Computed values

r2SCAN+rVV10 predicts that a short-circuited Ru(0001)/Hf₀.₅Zr₀.₅O₂(111)/Ru(0001) capacitor with a polar Pca2_1 film (6 cation planes thick, ordered alloy, hcp Ru strained to fit the film, abrupt single-domain model, polarization counted from cubic fluorite, with 1/2 F added for each outermost cation at its top interface, polarized toward the top interface, at the interface that the polarization points away from) (remark: not checked against measurements) has an O(film)–Ru(electrode) contacts per unit interface area of 11.0 per nm², a min. contact length (film O to electrode Ru) of 1.98 Å, a mean contact distance d(O_film–Ru_electrode) of 2.18 Å, a Zr(film)–Ru(electrode) contacts per unit interface area of 17.7 per nm², a min. contact length (film Zr to electrode Ru) of 2.97 Å and a mean contact distance d(Zr_film–Ru_electrode) of 3.45 Å.